Calculated properties

MACE-MPA-0 (machine-learned potential) run on Sr2RuPbO6 (space group P4/mmm) finished: energy of formation = -1.79 eV per atom
r2SCAN run on NbHfY2O7 (space group Cm) finished: energy of formation = -3.45 eV per atom
r2SCAN run on ordered Hf0.5Zr0.5SiO4 (space group C222) (remark: doubtful: it includes the strain energy of another functional's geometry) finished: energy of formation = -3.09 eV per atom
RPBE run on cubic ZrBaO3 (space group Pm-3m) finished: energy of formation = -3.33 eV per atom [observed: formation enthalpy -3.6886 eV/atom (298 K)]
MACE-MPA-0+D3(BJ) (machine-learned potential) run on BiSb3Se3Te3 (space group R3m) finished: energy of formation = -0.25 eV per atom
PBE run on NbNaO3 (space group Pm) (remark: doubtful: it includes the strain energy of another functional's geometry) finished: energy of formation = -2.47 eV per atom [observed: NbNaO3 (Pbcm): formation enthalpy -1315.9 kJ/mol (298 K)]
PBE run on Ni4TbAs2 (space group P4_2/mnm) finished: energy of formation = -0.63 eV per atom
MS2 run on PbSiCTe (space group R3m) (remark: doubtful: it includes the strain energy of another functional's geometry) finished: energy of formation = 0.69 eV per atom
SevenNet-0 (machine-learned potential) run on AgLiO (space group F-43m) finished: energy of formation = -0.66 eV per atom
MACE-MPA-0 (machine-learned potential) run on CuAuTi2 (space group P4mm) finished: energy of formation = -0.30 eV per atom
MACE-MPA-0 (machine-learned potential) run on Au2SrSe4 (space group I4_1/a) finished: energy of formation = -0.59 eV per atom
PBEsol run on NbBiSr2O6 (space group Pmm2) finished: energy of formation = -2.46 eV per atom
r2SCAN run on ordered Hf0.5Zr0.5O2 (space group I-4m2) finished: energy of formation = -3.73 eV per atom
PBEsol run on ZrSiC2 (space group R3m) finished: energy of formation = 0.03 eV per atom
PBE run on AlInNSb (space group P3m1) finished: energy of formation = -0.05 eV per atom
PBE run on CdGeNSb (space group P3m1) finished: energy of formation = 0.27 eV per atom